Simulation summary

1. NpCs6O6 (R-3, No. 148): DFT (r2SCAN) magnetic moment 0.08 μ_B/atom
2. Co2MnNb (Fm-3m, No. 225): DFT (r2SCAN) magnetic moment 1.51 μ_B/atom
3. Fe2TlLiCl8 (C2/m, No. 12): r2SCAN+U+rVV10 magnetic moment 0.00 μ_B/atom
4. Ba3ZrIr2O9 (P63/mmc): DFT (r2SCAN) magnetic moment 0.00 μ_B/atom